Task: estimate the harmonic transition-state theory on r²SCAN+rVV10//rev-vdW-DF2 result for the elementary step CH$_3$C(CH)CHC(CH$_2$)CH$_3$* + O* → CH$_3$C(CH)CHC(CH)CH$_3$* + OH* on Ru(10-15) (remark: the same calculation in rev-vdW-DF2 missed its lab check on barriers).
Answer: log10 of the forward rate constant in s⁻¹ at 200 °C, per site at unit coverages -3.3, log10 of the forward rate constant in s⁻¹ at 300 °C, per site at unit coverages -0.5, log10 of the forward rate constant in s⁻¹ at 400 °C, per site at unit coverages 1.5 and log10(k$_{rev}$/s⁻¹) at 300 °C, per site at unit coverages 0.3

Q: What does harmonic transition-state theory on RPBE//rev-vdW-DF2 give for dissociation of adsorbed SiHCl$_3$ into SiHCl$_2$* and Cl* on Si-terminated Mo$_3$Si(110) (remark: DFT didn't follow the whole path; the reactant is unbound in this method, so this means little)?
A: The base-10 logarithm of the forward reaction rate constant in s⁻¹ at 200 °C is 11.1, the base-10 logarithm of the forward reaction rate constant in s⁻¹ at 300 °C is 11.3 and the base-10 logarithm of the forward reaction rate constant in s⁻¹ at 400 °C is 11.4.

Task: estimate the harmonic transition-state theory on RPBE//rev-vdW-DF2 result for H elimination from cyclo[CCCH$_2$CHCHCHCHCH]* to give cyclo[CCCHCHCHCHCHCH]* + H* on the Si-terminated (011) face of IrSi (b < a < c) (remark: the barrier may be far too high, as the path may not begin at the reactant's lowest pose).
Answer: base-10 logarithm of the forward reaction rate constant in s⁻¹ at 200 °C 1.2, base-10 logarithm of the forward reaction rate constant in s⁻¹ at 300 °C 3.4, base-10 logarithm of the forward reaction rate constant in s⁻¹ at 400 °C 5.0 and log10(k$_{rev}$/s⁻¹) at 300 °C, per site at unit coverages 9.5

Q: What does harmonic transition-state theory on RPBE//rev-vdW-DF2 give for the dissociation step *CCHCHCCHCO → *CHCCHCHC + *CO on the (211) facet of Rh?
A: The base-10 logarithm of the forward reaction rate constant in s⁻¹ at 200 °C is 9.0, the base-10 logarithm of the forward reaction rate constant in s⁻¹ at 300 °C is 9.8, the base-10 logarithm of the forward reaction rate constant in s⁻¹ at 400 °C is 10.4 and the log10(k$_{rev}$/s⁻¹) at 300 °C, per site at unit coverages is -1.0.

Task: estimate the harmonic transition-state theory on RPBE//rev-vdW-DF2 result for the reaction NbH3(Cp)* → NbH3* + (Cp)* on Si-terminated NbSi2(10-12) (remark: the surface itself rearranges; only an estimate, as no saddle converged).
Answer: base-10 logarithm of the forward reaction rate constant in s⁻¹ at 200 °C -15.2, base-10 logarithm of the forward reaction rate constant in s⁻¹ at 300 °C -10.2, base-10 logarithm of the forward reaction rate constant in s⁻¹ at 400 °C -6.7 and log10(k$_{rev}$/s⁻¹) at 300 °C, per site at unit coverages 4.3

Q: What does harmonic transition-state theory on RPBE//rev-vdW-DF2 give for the bond scission of adsorbed BHF$_2$ that gives BHF* and F* on tungsten (110)?
A: The base-10 logarithm of the forward reaction rate constant in s⁻¹ at 200 °C is 10.9, the base-10 logarithm of the forward reaction rate constant in s⁻¹ at 300 °C is 11.3, the base-10 logarithm of the forward reaction rate constant in s⁻¹ at 400 °C is 11.6, the log10(k$_{rev}$/s⁻¹) at 300 °C, per site at unit coverages is 7.1 and the common logarithm of the reaction probability per molecule striking the surface from the gas at 300 °C is -0.6.

Q: What does harmonic transition-state theory on optB88-vdW//rev-vdW-DF2 give for the splitting of surface-bound SiCl into adsorbed chlorine and silicon atoms on Mo(110) (remark: the same calculation in rev-vdW-DF2 missed its lab check on barriers; the saddle is mainly another motion than the bond's breaking)?
A: The base-10 logarithm of the forward reaction rate constant in s⁻¹ at 200 °C is 8.3, the base-10 logarithm of the forward reaction rate constant in s⁻¹ at 300 °C is 9.0, the base-10 logarithm of the forward reaction rate constant in s⁻¹ at 400 °C is 9.5 and the log10(k$_{rev}$/s⁻¹) at 300 °C, per site at unit coverages is 2.3.

Q: What does harmonic transition-state theory on RPBE//rev-vdW-DF2 give for the bond scission of adsorbed CCHCO that gives CCHC* and O* on iridium (211)?
A: The base-10 logarithm of the forward reaction rate constant in s⁻¹ at 200 °C is -8.1, the base-10 logarithm of the forward reaction rate constant in s⁻¹ at 300 °C is -4.6, the base-10 logarithm of the forward reaction rate constant in s⁻¹ at 400 °C is -2.1 and the log10(k$_{rev}$/s⁻¹) at 300 °C, per site at unit coverages is -3.4.

Q: What does harmonic transition-state theory on r²SCAN+rVV10//rev-vdW-DF2 give for the reaction Al(N(CH3)2)2(acac)* → Al(N(CH3)2)(acac)* + N(CH3)2* on Al-terminated RuAl(100) (acac: acetylacetonate) (remark: the same calculation in rev-vdW-DF2 missed its lab check on barriers; the program warned about an electronic state)?
A: The base-10 logarithm of the forward reaction rate constant in s⁻¹ at 200 °C is 9.0, the base-10 logarithm of the forward reaction rate constant in s⁻¹ at 300 °C is 9.5, the base-10 logarithm of the forward reaction rate constant in s⁻¹ at 400 °C is 9.9, the log10(k$_{rev}$/s⁻¹) at 300 °C, per site at unit coverages is 10.2 and the common logarithm of the reaction probability per molecule striking the surface from the gas at 300 °C is 0.0.

Q: What does harmonic transition-state theory on optB88-vdW//rev-vdW-DF2 give for formation of cyclo[CCCHCHCH]* and H* from cyclo[CCHCHCHCH]* on the NiSi(111) facet with Ni/Si termination (remark: the same calculation in rev-vdW-DF2 missed its lab check on barriers)?
A: The base-10 logarithm of the forward reaction rate constant in s⁻¹ at 200 °C is 5.1, the base-10 logarithm of the forward reaction rate constant in s⁻¹ at 300 °C is 6.6, the base-10 logarithm of the forward reaction rate constant in s⁻¹ at 400 °C is 7.6 and the log10(k$_{rev}$/s⁻¹) at 300 °C, per site at unit coverages is 0.7.

Task: estimate the harmonic transition-state theory on rev-vdW-DF2 result for the reaction Al(CH3CH(CH2)CH3)3F* + TaF4* → Al(CH3CH(CH2)CH3)2F* + Ta(CH3CH(CH2)CH3)F4* on Al-terminated Al3Ta(110) (remark: this method missed its lab check on barriers; the barrier may be too low, as DFT didn't follow the whole path).
Answer: log10 of the forward rate constant in s⁻¹ at 200 °C, per site at unit coverages -2.5, log10 of the forward rate constant in s⁻¹ at 300 °C, per site at unit coverages 0.1, log10 of the forward rate constant in s⁻¹ at 400 °C, per site at unit coverages 1.9 and log10(k$_{rev}$/s⁻¹) at 300 °C, per site at unit coverages -0.4

Q: What does harmonic transition-state theory on rev-vdW-DF2 give for the reaction Ti(N(CH3)2)2Cl* → Ti(N(CH3)2)2* + Cl* on N/Ti-terminated TiN(100) (remark: this method missed its lab check on barriers)?
A: The base-10 logarithm of the forward reaction rate constant in s⁻¹ at 200 °C is 2.2, the base-10 logarithm of the forward reaction rate constant in s⁻¹ at 300 °C is 4.1, the base-10 logarithm of the forward reaction rate constant in s⁻¹ at 400 °C is 5.4 and the log10(k$_{rev}$/s⁻¹) at 300 °C, per site at unit coverages is 9.9.

Task: estimate the harmonic transition-state theory on rev-vdW-DF2 result for the splitting of surface-bound SiBr into adsorbed bromine and silicon atoms on Si-terminated tetragonal MoSi$_2$(112) (remark: this method missed its lab check on barriers; the surface itself rearranges).
Answer: base-10 logarithm of the forward reaction rate constant in s⁻¹ at 200 °C 9.9, base-10 logarithm of the forward reaction rate constant in s⁻¹ at 300 °C 10.3 and base-10 logarithm of the forward reaction rate constant in s⁻¹ at 400 °C 10.6

Q: What does harmonic transition-state theory on rev-vdW-DF2 give for the reaction Co(iPr-amd)* → Co* + iPr-amd* on Si-terminated CoSi2(111) (iPr-amd: N,N'-diisopropylacetamidinate) (remark: this method missed its lab check on barriers; the saddle has no imaginary mode on a rigid slab)?
A: The base-10 logarithm of the forward reaction rate constant in s⁻¹ at 200 °C is 0.8, the base-10 logarithm of the forward reaction rate constant in s⁻¹ at 300 °C is 2.8, the base-10 logarithm of the forward reaction rate constant in s⁻¹ at 400 °C is 4.2 and the log10(k$_{rev}$/s⁻¹) at 300 °C, per site at unit coverages is 6.5.

Task: estimate the harmonic transition-state theory on RPBE//rev-vdW-DF2 result for SiHCl$_3$* → SiCl$_3$* + H* on the Si/Ti-terminated C54-TiSi$_2$(131) surface (lattice parameters a < b < c) (remark: further bonds break past the saddle).
Answer: base-10 logarithm of the forward reaction rate constant in s⁻¹ at 200 °C 12.1, base-10 logarithm of the forward reaction rate constant in s⁻¹ at 300 °C 12.3, base-10 logarithm of the forward reaction rate constant in s⁻¹ at 400 °C 12.4, log10(k$_{rev}$/s⁻¹) at 300 °C, per site at unit coverages 2.8 and common logarithm of the reaction probability per molecule striking the surface from the gas at 300 °C -4.3

Task: estimate the harmonic transition-state theory on rev-vdW-DF2 result for HfCl$_4$_ad + H_ad → HfCl$_3$_ad + HCl_ad on HfSi(210) (Si-terminated, b < c < a) (remark: this method missed its lab check on barriers; a reactant or product has no intact minimum).
Answer: log10 of the forward rate constant in s⁻¹ at 200 °C, per site at unit coverages -8.0, log10 of the forward rate constant in s⁻¹ at 300 °C, per site at unit coverages -4.1 and log10 of the forward rate constant in s⁻¹ at 400 °C, per site at unit coverages -1.4